DFT (r2SCAN) gives an O atom (bonded to 2 In and 1 Ga; 2.64 Å from the defect) at an O vacancy holding one H (charge +1; as H on metal; the missing O was bonded to 1 In and 2 Ga; nearest metals Ga at 1.8 Å, Ga at 1.8 Å, In at 2.2 Å, Zn at 3.4 Å and In at 3.4 Å) in amorphous InGaZnO4 of low density (5.53 g/cm³) (remark: not checked against measurements; a learned potential made the glass; without the cell's charged background, about 0.2 eV higher per unit of positive charge; with the core hole its sign may differ) an initial-state O 1s binding energy relative to the average for oxygen in the defect-free film of 0.67 eV and an initial-state ΔBE(O 1s) vs. the same atom without the defect of 0.28 eV.

DFT (r2SCAN) gives an O atom (bonded to 1 Ga and 2 Zn; to 1 In, 1 Ga and 1 Zn without the defect; 3.96 Å from the defect) at an O vacancy (charge +2; the missing O was bonded to 1 In, 1 Ga and 2 Zn; nearest metals Ga at 1.9 Å, In at 2.4 Å, Zn at 2.4 Å, Zn at 2.9 Å and Zn at 3.0 Å) in amorphous oxide with a metal composition of In:Ga:Zn = 3:1:2 (remark: not checked against measurements; a learned potential made the glass; includes a lasting rearrangement of the glass; without the cell's charged background, about 0.2 eV higher per unit of positive charge; with the core hole its sign may differ) an initial-state O 1s binding energy relative to the average for oxygen in the defect-free film of -0.53 eV and an initial-state ΔBE(O 1s) vs. the same atom without the defect of -0.36 eV.

DFT (r2SCAN) predicts that an O atom (bonded to 2 In and 1 Ga; to 3 In and 1 Ga without the defect; 2.74 Å from the defect) at interstitial H (charge -1; as a hydroxyl; nearest metals Ga at 2.4 Å, Ga at 2.5 Å, In at 2.7 Å, Ga at 2.8 Å and In at 3.0 Å) in amorphous In-Ga oxide (In:Ga = 3:1) (remark: not checked against measurements; a learned potential made the glass; it may ionize in a larger cell; metals trap two of the electrons, and in HSE06 such forms are almost never as stable as charge +1; includes a lasting rearrangement of the glass; without the cell's charged background, about 0.2 eV higher per unit of positive charge; with the core hole its sign may differ) has an initial-state O 1s binding energy relative to the average for oxygen in the defect-free film of 0.08 eV and an initial-state ΔBE(O 1s) vs. the same atom without the defect of -0.33 eV.

DFT (r2SCAN) gives an O atom (bonded to 2 In and 1 Zn; 3.01 Å from the defect) at an O vacancy holding one H (charge +1; as H on metal; the missing O was bonded to 3 In and 1 Zn; nearest metals Zn at 1.8 Å, In at 2.2 Å, In at 2.4 Å, In at 2.6 Å and In at 3.2 Å) in amorphous oxide with a metal composition of In:Ga:Zn = 2:1:2 (remark: not checked against measurements; a learned potential made the glass; without the cell's charged background, about 0.2 eV higher per unit of positive charge; with the core hole its sign may differ) an initial-state O 1s binding energy relative to the average for oxygen in the defect-free film of -0.33 eV and an initial-state ΔBE(O 1s) vs. the same atom without the defect of 0.21 eV.

DFT (r2SCAN) predicts that an O atom (bonded to 1 Ga and 2 Zn; 3.63 Å from the defect) at interstitial H (charge -1; as H on metal; nearest metals Ga at 1.7 Å, Ga at 1.7 Å, Ga at 2.8 Å, Ga at 3.1 Å and Zn at 3.3 Å) in amorphous oxide with a metal composition of In:Ga:Zn = 2:1:1 (remark: not checked against measurements; a learned potential made the glass; usually not the lowest form at this charge; without the cell's charged background, about 0.2 eV higher per unit of positive charge; with the core hole its sign may differ) has an initial-state O 1s binding energy relative to the average for oxygen in the defect-free film of -0.44 eV and an initial-state ΔBE(O 1s) vs. the same atom without the defect of 0.09 eV.

DFT (r2SCAN) gives an O atom (bonded to 1 In and 2 Zn; 2.81 Å from the defect) at an O vacancy (charge +2; the missing O was bonded to 3 In and 1 Zn; nearest metals Zn at 1.9 Å, In at 2.3 Å, In at 2.6 Å, In at 2.7 Å and In at 3.2 Å) in a-In-Zn-O (cation ratio In:Zn = 2:1) (remark: not checked against measurements; a learned potential made the glass; without the cell's charged background, about 0.2 eV higher per unit of positive charge; with the core hole its sign may differ) an initial-state O 1s binding energy relative to the average for oxygen in the defect-free film of -0.22 eV and an initial-state ΔBE(O 1s) vs. the same atom without the defect of 0.34 eV.

DFT (r2SCAN) predicts that an O atom (bonded to 2 In and 2 Zn; 3.32 Å from the defect) at an O vacancy (charge +2; the missing O was bonded to 1 Ga and 2 Zn; nearest metals Zn at 2.4 Å, Ga at 2.5 Å, Zn at 2.7 Å, Zn at 3.0 Å and Zn at 3.4 Å) in amorphous oxide with a metal composition of In:Ga:Zn = 5:1:3 (remark: not checked against measurements; a learned potential made the glass; includes a lasting rearrangement of the glass; without the cell's charged background, about 0.2 eV higher per unit of positive charge; with the core hole its sign may differ) has an initial-state O 1s binding energy relative to the average for oxygen in the defect-free film of 0.54 eV and an initial-state ΔBE(O 1s) vs. the same atom without the defect of 0.29 eV.

DFT (r2SCAN) gives an O atom (bonded to 2 Ga and 1 Zn; 2.03 Å from the defect) at an O vacancy holding one H (charge -1; as H on metal; the missing O was bonded to 2 Ga and 1 Zn; nearest metals In at 1.8 Å, Zn at 2.1 Å, Ga at 2.7 Å, In at 3.0 Å and Ga at 3.1 Å) in amorphous oxide with a metal composition of In:Ga:Zn = 1:1:2 (remark: not checked against measurements; a learned potential made the glass; it may ionize in a larger cell; metals trap two of the electrons, and in HSE06 such forms are almost never as stable as charge +1; without the cell's charged background, about 0.2 eV higher per unit of positive charge; with the core hole its sign may differ) an initial-state O 1s binding energy relative to the average for oxygen in the defect-free film of -0.43 eV and an initial-state ΔBE(O 1s) vs. the same atom without the defect of -0.36 eV.